Computed values

compound  symmetry  case  theory  remark  result
Sn4Pb2S3Se3  P2/m, no. 10  point defect Sb(Sn) (site 1 of 2), site fraction 1/8  HSE  doubtful: it includes the strain energy of another functional's geometry  ΔE_sub 0.95 eV
Al3PdZr2  R-3m, no. 166  point defect Nb(Zr), site fraction 1/8  optB88-vdW  -  DOS near E_F (about ±0.4 eV) 0.850 states/eV per atom
Cd2Zn4S5Se  R3m  -  r2SCAN-L  -  theoretical largest energy gap near the Fermi level 0.928 eV; theoretical energy gap between occupied and unoccupied states 0.928 eV
TaFeCaO5  C2/c, no. 15  -  HSE  -  theoretical largest energy gap near the Fermi level 4.103 eV; theoretical energy gap between occupied and unoccupied states 4.103 eV; max. atomic spin moment m_s 4.103 μ_B